DFT results

## the reaction Rh(hfac)(CO)2* → Rh(CF3C(O)CC(CF3)O)(CO)2* + H* on Rh(211), hfac: hexafluoroacetylacetonate
rev-vdW-DF2 results
remark: this method missed its lab check
activation energy from the adsorbed reactant: 1.26 eV
E$_{TS}$ relative to the gas-phase reactant: -2.63 eV

## AlF$_2$I(ads) → AlFI(ads) + F(ads) on Al-terminated γ-TiAl(110)
RPBE//rev-vdW-DF2 results
activation energy from the adsorbed reactant: 0.59 eV
E$_{TS}$ relative to the gas-phase reactant: -1.00 eV

## decomposition of surface-bound CH$_3$N(CH)CH$_2$ to surface-bound CH$_3$N(CH)CH and hydrogen adatom on Mo(110)
rev-vdW-DF2 results
remark: this method missed its lab check
activation energy from the adsorbed reactant: 0.49 eV

## dissociation of adsorbed MoO$_2$Br into MoOBr* and O* on Si-terminated Mo$_3$Si(110)
optB88-vdW//rev-vdW-DF2 results
remark: the same calculation in rev-vdW-DF2 missed its lab check
activation energy from the adsorbed reactant: 0.76 eV

## decomposition of surface-bound CH$_3$OH to surface-bound CH$_2$OH and hydrogen adatom on Ru(10$\bar{1}$5)
r²SCAN+rVV10//rev-vdW-DF2 results
remark: the same calculation in rev-vdW-DF2 missed its lab check
activation energy from the adsorbed reactant: 0.39 eV
E$_{TS}$ relative to the gas-phase reactant: -0.81 eV

## reaction Al(N(CH3)2)2(EtCp)* → Al(N(CH3)2)2* + (EtCp)* on Al-terminated RuAl(100)
RPBE//rev-vdW-DF2 results
activation energy from the adsorbed reactant: 0.35 eV
E$_{TS}$ relative to the gas-phase reactant: -0.61 eV

## dissociation of adsorbed CH$_3$CHCH$_2$ into adsorbed CH$_2$CHCH$_2$ and an adsorbed H atom on Ni-terminated δ-Ni$_2$Si(100) (axes b < a < c)
r²SCAN+rVV10//rev-vdW-DF2 results
remark: the same calculation in rev-vdW-DF2 missed its lab check
activation energy from the adsorbed reactant: 0.64 eV
E$_{TS}$ relative to the gas-phase reactant: -0.91 eV

## splitting of adsorbed SiClF$_2$ into adsorbed SiClF and one fluorine adatom on the silicon-terminated (10$\bar{1}$1) plane of hexagonal MoSi$_2$
rev-vdW-DF2 results
remark: this method missed its lab check
activation energy from the adsorbed reactant: 0.06 eV

## MoO(OH)Cl_ads → MoOCl_ads + OH_ads on Mo$_2$N(001) (β phase, Mo/N surface termination)
optB88-vdW//rev-vdW-DF2 results
remark: the same calculation in rev-vdW-DF2 missed its lab check
activation energy from the adsorbed reactant: 0.56 eV

## dissociation of adsorbed CH$_3$NCH$_2$ into adsorbed CH$_3$NCH and H on the Al/Ni-terminated NiAl(110) surface
optB88-vdW//rev-vdW-DF2 results
remark: the same calculation in rev-vdW-DF2 missed its lab check
activation energy from the adsorbed reactant: 0.54 eV
E$_{TS}$ relative to the gas-phase reactant: -0.64 eV

## decomposition of surface-bound CH$_2$CHCHC to surface-bound CHCHCHC and hydrogen adatom on Ir(111)
optB88-vdW//rev-vdW-DF2 results
remark: the same calculation in rev-vdW-DF2 missed its lab check
activation energy from the adsorbed reactant: 0.62 eV

## dissociation of adsorbed Al(CH$_3$)F into Al(CH$_3$)* and F* on Al-terminated Al$_3$Ta(110)
optB88-vdW//rev-vdW-DF2 results
remark: the same calculation in rev-vdW-DF2 missed its lab check; the top lies below the separated reactants or products
activation energy from the adsorbed reactant: 0.58 eV

## loss of one Cl atom from adsorbed AlClI$_2$ to the surface, forming AlI$_2$* and Cl*, on Al-terminated CuAl$_2$(001) (θ phase)
r²SCAN+rVV10//rev-vdW-DF2 results
remark: the same calculation in rev-vdW-DF2 missed its lab check
activation energy from the adsorbed reactant: 0.39 eV
E$_{TS}$ relative to the gas-phase reactant: -1.68 eV

## reaction cyclo[CH2CH2CHCHCH]* → CpH* + H* on Si-terminated C54-TiSi2(111)
optB88-vdW//rev-vdW-DF2 results
remark: the same calculation in rev-vdW-DF2 missed its lab check
activation energy from the adsorbed reactant: 0.77 eV

## SiClCH₃* → CH₃* + SiCl* on Ru/Si-terminated RuSi(110) with the CsCl structure
r²SCAN+rVV10//rev-vdW-DF2 results
remark: the same calculation in rev-vdW-DF2 missed its lab check
activation energy from the adsorbed reactant: 1.23 eV

## dissociation step *WO$_2$(C$_2$H$_4$)Cl → *WO$_2$Cl + *C$_2$H$_4$ on the (110) facet of W
r²SCAN+rVV10//rev-vdW-DF2 results
remark: the same calculation in rev-vdW-DF2 missed its lab check
activation energy from the adsorbed reactant: 0.90 eV

## dissociation of adsorbed CH$_2$NCH$_2$ into adsorbed CH$_2$NCH and H on the Ni/Si-terminated NiSi(111) surface
optB88-vdW//rev-vdW-DF2 results
remark: the same calculation in rev-vdW-DF2 missed its lab check
activation energy from the adsorbed reactant: 1.32 eV

## the reaction CH3N* → CH2N* + H* on Ni(111)
RPBE//rev-vdW-DF2 results
activation energy from the adsorbed reactant: 1.04 eV